Simulation summary

crystal; symmetry; system; theory; remark; result
Heusler MnCo2Si; Fm-3m; -; BLYP; without LO-TO splitting; top optical phonon 268 cm⁻¹
BeSeTeZn; P3m1; at 0.5 GPa; GLLB-SC; -; calculated smallest direct gap 2.152 eV
C7Si6Sn; R3m; -; r2SCAN; -; "lowest optical phonon at the zone centre (negative if imaginary) 86.78 cm⁻¹; mean lattice thermal conductivity at 300 K 154.5 W/(m K); lattice thermal conductivity across the c axis at 300 K 202.2 W/(m K); lattice thermal conductivity along the c axis at 300 K 59.10 W/(m K); mean lattice thermal conductivity at 300 K with a single isotope of each element 191.0 W/(m K)"
B19 MoRh; -; -; PBEsol; without LO-TO splitting; top optical phonon 225 cm⁻¹
AuCaZn3; I4mm; -; r2SCAN; -; "density of states within about 0.2 eV of the Fermi level 0.440 states/eV per atom; Drude plasma energy (mean over directions) 6.609 eV; Drude plasma energy (in the basal plane) 6.960 eV; Drude plasma energy (along c) 5.846 eV; resistivity times mean free path, ρλ (mean over directions) 10.04 10⁻¹⁶ Ω m²; resistivity times mean free path, ρλ (in the basal plane) 8.801 10⁻¹⁶ Ω m²"
Cu2K2SeTe; P-6m2; -; PBEsol; -; bulk modulus 36 GPa
CdMg3S2Te2; Pm; +1.5% biaxial strain in the (001) plane, other dimensions held; HISS; -; calculated smallest direct gap 2.207 eV
Cu2RhZn3; P4/mmm; -; MACE-MPA-0 (machine-learned potential); -; energy of formation -0.2 eV per atom